{"compound": "gaseous V(SH)", "system": "name: (sulfanyl)vanadium", "method": "G0W0@ωB97X-D3(BJ)//ωB97X-D3(BJ)", "remark": "not checked against measurements", "binding energy of occupied level 1 (counted from the highest, with levels of like energy grouped) [eV]": 7.0, "binding energy of occupied level 2 (counted from the highest, with levels of like energy grouped) [eV]": 7.8, "binding energy of occupied level 3 (counted from the highest, with levels of like energy grouped) [eV]": 8.0, "binding energy of occupied level 4 (counted from the highest, with levels of like energy grouped) [eV]": 8.1, "binding energy of occupied level 5 (counted from the highest, with levels of like energy grouped) [eV]": 9.0, "binding energy of occupied level 6 (counted from the highest, with levels of like energy grouped) [eV]": 9.8}
{"compound": "gaseous TiCl(OH)2", "system": "name: chlorodihydroxotitanium", "method": "G0W0@ωB97X-D3(BJ)//ωB97X-D3(BJ)", "remark": "not checked against measurements", "binding energy of occupied level 1 (counted from the highest, with levels of like energy grouped) [eV]": 8.4, "binding energy of occupied level 2 (counted from the highest, with levels of like energy grouped) [eV]": 11.3, "binding energy of occupied level 3 (counted from the highest, with levels of like energy grouped) [eV]": 11.5, "binding energy of occupied level 4 (counted from the highest, with levels of like energy grouped) [eV]": 12.2, "binding energy of occupied level 5 (counted from the highest, with levels of like energy grouped) [eV]": 12.4, "binding energy of occupied level 6 (counted from the highest, with levels of like energy grouped) [eV]": 12.7}
{"compound": "gaseous Si(NH2)(OMe)2", "system": "name: amidodimethoxosilicon", "method": "G0W0@ωB97X-D3(BJ)//ωB97X-D3(BJ)", "remark": "not checked against measurements", "binding energy of occupied level 1 (counted from the highest, with levels of like energy grouped) [eV]": 7.9, "binding energy of occupied level 2 (counted from the highest, with levels of like energy grouped) [eV]": 10.3, "binding energy of occupied level 3 (counted from the highest, with levels of like energy grouped) [eV]": 10.8, "binding energy of occupied level 4 (counted from the highest, with levels of like energy grouped) [eV]": 11.0, "binding energy of occupied level 5 (counted from the highest, with levels of like energy grouped) [eV]": 11.3, "binding energy of occupied level 6 (counted from the highest, with levels of like energy grouped) [eV]": 11.8}
{"compound": "gaseous Ir(MeCp)(chd)", "system": "name: (1,3-cyclohexadiene)(methylcyclopentadienyl)iridium", "method": "G0W0@ωB97X-D3(BJ)//ωB97X-D3(BJ)", "remark": "not checked against measurements", "binding energy of occupied level 1 (counted from the highest, with levels of like energy grouped) [eV]": 7.2, "binding energy of occupied level 2 (counted from the highest, with levels of like energy grouped) [eV]": 7.8, "binding energy of occupied level 3 (counted from the highest, with levels of like energy grouped) [eV]": 8.0, "binding energy of occupied level 4 (counted from the highest, with levels of like energy grouped) [eV]": 8.3, "binding energy of occupied level 5 (counted from the highest, with levels of like energy grouped) [eV]": 10.1, "binding energy of occupied level 6 (counted from the highest, with levels of like energy grouped) [eV]": 10.6}
{"compound": "gaseous BH2Br", "system": "name: bromoborane", "method": "G0W0@ωB97X-D3(BJ)//ωB97X-D3(BJ)", "binding energy of occupied level 1 (counted from the highest, with levels of like energy grouped) [eV]": 10.9, "binding energy of occupied level 2 (counted from the highest, with levels of like energy grouped) [eV]": 11.8, "binding energy of occupied level 3 (counted from the highest, with levels of like energy grouped) [eV]": 13.4, "binding energy of occupied level 4 (counted from the highest, with levels of like energy grouped) [eV]": 14.3, "binding energy of occupied level 5 (counted from the highest, with levels of like energy grouped) [eV]": 17.8}
{"compound": "gaseous CuF(hfac)", "system": "name: fluoro(hexafluoroacetylacetonato)copper", "method": "G0W0@ωB97X-D3(BJ)//ωB97X-D3(BJ)", "remark": "not checked against measurements", "binding energy of occupied level 1 (counted from the highest, with levels of like energy grouped) [eV]": 10.8, "binding energy of occupied level 2 (counted from the highest, with levels of like energy grouped) [eV]": 11.5, "binding energy of occupied level 3 (counted from the highest, with levels of like energy grouped) [eV]": 12.1, "binding energy of occupied level 4 (counted from the highest, with levels of like energy grouped) [eV]": 12.6, "binding energy of occupied level 5 (counted from the highest, with levels of like energy grouped) [eV]": 12.9, "binding energy of occupied level 6 (counted from the highest, with levels of like energy grouped) [eV]": 13.3}
{"compound": "gaseous PH2(NH2)", "system": "name: aminophosphine", "method": "G0W0@ωB97X-D3(BJ)//ωB97X-D3(BJ)", "binding energy of occupied level 1 (counted from the highest, with levels of like energy grouped) [eV]": 9.9, "binding energy of occupied level 2 (counted from the highest, with levels of like energy grouped) [eV]": 10.3, "binding energy of occupied level 3 (counted from the highest, with levels of like energy grouped) [eV]": 13.8, "binding energy of occupied level 4 (counted from the highest, with levels of like energy grouped) [eV]": 15.0, "binding energy of occupied level 5 (counted from the highest, with levels of like energy grouped) [eV]": 17.4}
{"compound": "gaseous Mg(CF3)Cl", "system": "name: chloro(trifluoromethyl)magnesium", "method": "G0W0@ωB97X-D3(BJ)//ωB97X-D3(BJ)", "binding energy of occupied level 1 (counted from the highest, with levels of like energy grouped) [eV]": 11.3}
{"compound": "gaseous Ru(PMe3)", "system": "name: (trimethylphosphine)ruthenium", "method": "G0W0@ωB97X-D3(BJ)//ωB97X-D3(BJ)", "remark": "not checked against measurements", "binding energy of occupied level 1 (counted from the highest, with levels of like energy grouped) [eV]": 5.3, "binding energy of occupied level 2 (counted from the highest, with levels of like energy grouped) [eV]": 6.4, "binding energy of occupied level 3 (counted from the highest, with levels of like energy grouped) [eV]": 6.7, "binding energy of occupied level 4 (counted from the highest, with levels of like energy grouped) [eV]": 7.7, "binding energy of occupied level 5 (counted from the highest, with levels of like energy grouped) [eV]": 8.4, "binding energy of occupied level 6 (counted from the highest, with levels of like energy grouped) [eV]": 9.9}
{"compound": "gaseous InH(OMe)2", "system": "name: hydridodimethoxoindium", "method": "G0W0@ωB97X-D3(BJ)//ωB97X-D3(BJ)", "binding energy of occupied level 1 (counted from the highest, with levels of like energy grouped) [eV]": 9.9}
{"compound": "gaseous CrO2Br2", "system": "name: dibromodioxochromium", "method": "G0W0@ωB97X-D3(BJ)//ωB97X-D3(BJ)", "remark": "not checked against measurements", "binding energy of occupied level 1 (counted from the highest, with levels of like energy grouped) [eV]": 11.0, "binding energy of occupied level 2 (counted from the highest, with levels of like energy grouped) [eV]": 11.2, "binding energy of occupied level 3 (counted from the highest, with levels of like energy grouped) [eV]": 11.5, "binding energy of occupied level 4 (counted from the highest, with levels of like energy grouped) [eV]": 12.1, "binding energy of occupied level 5 (counted from the highest, with levels of like energy grouped) [eV]": 12.8, "binding energy of occupied level 6 (counted from the highest, with levels of like energy grouped) [eV]": 12.9}
{"compound": "gaseous AcOH", "system": "name: acetic acid", "method": "G0W0@ωB97X-D3(BJ)//ωB97X-D3(BJ)", "binding energy of occupied level 1 (counted from the highest, with levels of like energy grouped) [eV]": 11.0, "binding energy of occupied level 2 (counted from the highest, with levels of like energy grouped) [eV]": 12.3, "binding energy of occupied level 3 (counted from the highest, with levels of like energy grouped) [eV]": 14.3, "binding energy of occupied level 4 (counted from the highest, with levels of like energy grouped) [eV]": 14.5, "binding energy of occupied level 5 (counted from the highest, with levels of like energy grouped) [eV]": 14.9, "binding energy of occupied level 6 (counted from the highest, with levels of like energy grouped) [eV]": 16.5}
{"compound": "gaseous AlH(NH2)", "system": "name: amidohydridoaluminium", "method": "G0W0@ωB97X-D3(BJ)//ωB97X-D3(BJ)", "remark": "not checked against measurements", "binding energy of occupied level 1 (counted from the highest, with levels of like energy grouped) [eV]": 8.0, "binding energy of occupied level 2 (counted from the highest, with levels of like energy grouped) [eV]": 10.1, "binding energy of occupied level 3 (counted from the highest, with levels of like energy grouped) [eV]": 11.7, "binding energy of occupied level 4 (counted from the highest, with levels of like energy grouped) [eV]": 12.3, "binding energy of occupied level 5 (counted from the highest, with levels of like energy grouped) [eV]": 14.8, "binding energy of occupied level 6 (counted from the highest, with levels of like energy grouped) [eV]": 15.2}
{"compound": "gaseous Si(NH2)(OMe)3", "system": "name: aminotrimethoxysilane", "method": "G0W0@ωB97X-D3(BJ)//ωB97X-D3(BJ)", "binding energy of occupied level 1 (counted from the highest, with levels of like energy grouped) [eV]": 10.1, "binding energy of occupied level 2 (counted from the highest, with levels of like energy grouped) [eV]": 10.9, "binding energy of occupied level 3 (counted from the highest, with levels of like energy grouped) [eV]": 11.3, "binding energy of occupied level 4 (counted from the highest, with levels of like energy grouped) [eV]": 11.6, "binding energy of occupied level 5 (counted from the highest, with levels of like energy grouped) [eV]": 11.9, "binding energy of occupied level 6 (counted from the highest, with levels of like energy grouped) [eV]": 12.2}
{"compound": "gaseous HfFCl3", "system": "name: trichlorofluorohafnium", "method": "G0W0@ωB97X-D3(BJ)//ωB97X-D3(BJ)", "remark": "not checked against measurements", "binding energy of occupied level 1 (counted from the highest, with levels of like energy grouped) [eV]": 12.2, "binding energy of occupied level 2 (counted from the highest, with levels of like energy grouped) [eV]": 12.5, "binding energy of occupied level 3 (counted from the highest, with levels of like energy grouped) [eV]": 13.1, "binding energy of occupied level 4 (counted from the highest, with levels of like energy grouped) [eV]": 13.6, "binding energy of occupied level 5 (counted from the highest, with levels of like energy grouped) [eV]": 14.2, "binding energy of occupied level 6 (counted from the highest, with levels of like energy grouped) [eV]": 15.8}
{"compound": "gaseous SeH(NHtBu)", "system": "name: (tert-butylamido)hydridoselenium", "method": "G0W0@ωB97X-D3(BJ)//ωB97X-D3(BJ)", "binding energy of occupied level 1 (counted from the highest, with levels of like energy grouped) [eV]": 8.9, "binding energy of occupied level 2 (counted from the highest, with levels of like energy grouped) [eV]": 9.4, "binding energy of occupied level 3 (counted from the highest, with levels of like energy grouped) [eV]": 11.5, "binding energy of occupied level 4 (counted from the highest, with levels of like energy grouped) [eV]": 12.1, "binding energy of occupied level 5 (counted from the highest, with levels of like energy grouped) [eV]": 12.5, "binding energy of occupied level 6 (counted from the highest, with levels of like energy grouped) [eV]": 13.2}